First-principles data

Formula  Space group  System  Theory  Intragrain lattice thermal conductivity along a for a grain size of 100 nm [W m-1 K-1]  Phonon thermal conductivity in the b direction inside one 100 nm grain [W m-1 K-1]  κ_L ∥ c (within one 100 nm grain) [W m-1 K-1]
HfSnS4  P2/m, no. 10  300 K  r2SCAN+rVV10  2.8  5.6  0.72